Calculated properties

## trigonal ordered Mg₀.₂₅Zn₀.₇₅O (112̄0) [P3m1, #156], 6.5 Å film
PBEsol results
electron affinity: 4.1 eV

## monoclinic In₄Al₂P₃Sb₃ [Cm, #8]
PW91 results
remark: doubtful: it includes the strain energy of another functional's geometry
energy of formation: -0.2 eV/atom

## rhombohedral Mg₂Cd₂HgTe₅ [R3m, #160]
PBEsol results
elastic constant C13: 26.86 GPa
elastic constant C33: 61.89 GPa
elastic constant C44: 11.05 GPa
Poisson's ratio (Hill average): 0.352

## hexagonal WMoS₂Se₂ [P6̄m2, #187], antimony replacing tungsten, 25% Sb
LDA results
remark: doubtful
net spin moment of the cell: 0.183 μB
largest spin moment on one atom: 0.048 μB

## monoclinic Fe₃Ni₂ (001) [C2/m, #12], 16.5 Å film
r2SCAN+rVV10 results
density of states within about 0.2 eV of the Fermi level: 0.801 states/eV per atom
spin polarisation near the Fermi level: -66.71 %
largest spin moment on one atom: 2.969 μB

## CrO₂ (chromium dioxide), (001) film, about 7 Å thick, with S for the outermost O
r2SCAN+rVV10 results
net moment: 0.7 μB/atom

## tetragonal Cs₂PbSnBr₆ [P4/mmm, #123]
PET-OMAD-S (machine-learned potential) results
volume: 39 Å³/atom

## monoclinic CuZr₂ [C2/m, #12]
PW91 results
density of states within about 0.4 eV of the Fermi level: 1.008 states/eV per atom

## Hf3Ge2 [P4/mbm]
r2SCAN results
density of states within about 0.2 eV of the Fermi level: 0.598 states/eV per atom

## MnAsPO6 [P312]
PBEsol results
net moment: 0.6 μB/atom

## Ge (germanium), (001) facet, 5.7 Å film, hydrogen-capped
MS2 results
remark: doubtful: it includes the strain energy of another functional's geometry
surface energy relative to the bulk and H2 molecules: 0.573 J/m²

## alpha-tin (111) [Fd3̄m, #227], 7.6 Å film, hydrogen-capped
optB88-vdW results
work function: 4.8 eV